When hexagonal MoFeP₂ in P6₃/mmc is calculated with r2SCAN, the product of resistivity and electron mean free path along the least favourable axis is 50.6 ×10⁻¹⁶ Ω m².

We ran r2SCAN on CeFe4Al8 in I4/mmm and found that its absorptive part ε2 of the interband dielectric function averaged from 800 to 2500 nm is 42.

When RhCuZnGa in Pmmm is calculated with r2SCAN, the shortest Cu–Zn bond length is 2.59 angstrom and the shortest Rh–Ga bond length is 2.59 angstrom.

When orthorhombic YNbRh₂Bi₂ in Pmn2₁ is calculated with r2SCAN, the Pugh's ductility index (B/G) is 2.29, the longitudinal speed of sound is 4.30 km s⁻¹, the transverse sound velocity is 2.26 km s⁻¹, the average sound velocity is 2.53 km s⁻¹, the θ_Debye is 267 K and the theoretical minimum κL is 0.62 W/(m·K).

When Sr2Mg3Au6 in R-3c is calculated with r2SCAN, the Drude plasma frequency is 3.74 eV, the square root of the mean-square Fermi velocity is 5.78 ×10⁵ m/s, the resistivity–mean free path product (ρλ) is 21.6 ×10⁻¹⁶ Ω m², the minimum plasma frequency is 3.61 eV, the ħω_p (max) is 3.97 eV and the ρ × λ (best axis) is 19.9 ×10⁻¹⁶ Ω m².

When orthorhombic Ti₃Mo₂Si₃ in Amm2 is calculated with r2SCAN, the Drude plasma frequency is 2.01 eV, the square root of the mean-square Fermi velocity is 2.02 ×10⁵ m/s, the resistivity–mean free path product (ρλ) is 27.2 ×10⁻¹⁶ Ω m², the minimum plasma frequency is 1.63 eV, the ħω_p (max) is 2.58 eV and the ρ × λ (best axis) is 17.7 ×10⁻¹⁶ Ω m².

We ran r2SCAN + SOC on triclinic C₂₀H₂₈Cd₃N₂O₂₀ in P1̄ and found that its spin-orbit-induced spin splitting in the valence band is 0.00 meV, its valence-band spin-splitting constant is 0.00 eV Å, its conduction-band spin splitting is 0.00 meV and its k-linear conduction-band spin-splitting coefficient is 0.00 eV Å.

When BaCdS2 in Pnma is calculated with r2SCAN+rVV10, the C44 is 30.6 GPa, the C55 is 13.5 GPa and the C66 is 27.5 GPa.

When rhombohedral RhCu₂Sn₄ in R3̄m is calculated with r2SCAN, the σ_abs/V for a small spherical nanoparticle in water at λ = 400–700 nm is 11 μm²/μm³ and the σ_abs/V for a small spherical nanoparticle in water at λ = 700–1350 nm is 4.4 μm²/μm³.

We ran r2SCAN+rVV10 on orthorhombic K₅OBrCl₂ in Immm and found that its splitting of the top two valence bands is 0.50 eV.

We ran r2SCAN on tetragonal SrCu₂F₈ in I4̄ and found that its shortest Cu–F bond length is 1.73 angstrom and its shortest Sr–F bond length is 2.44 angstrom.

When Hg3CdS4 in I-42m is calculated with r2SCAN + SOC, the r2SCAN gap with SOC is 0.18 eV.

We ran r2SCAN on cubic MgSi₂₃ in Pm3̄n and found that its EFG Vzz (Mg) is 0.00 ×10²¹ V/m².

We ran r2SCAN on cubic MgNbRhZn in F4̄3m and found that its plasmonic quality factor −ε1/ε2 at 633 nm is 0.17, its fraction of incident sunlight absorbed by an opaque specimen is 38 %, its visible transmittance T_vis at a film thickness of 10 nm is 16 % and its absorptive part ε2 of the interband dielectric function averaged from 800 to 2500 nm is 33.

When rhombohedral K₃La₃US₈ in R3̄m is calculated with HSE06, the calculated smallest valence-to-conduction band separation at the same k-point is 2.48 eV.

When triclinic C₁₆H₁₈N₂O in P1̄ is calculated with r2SCAN+rVV10, the hole mass along the a-axis is 17 m_e.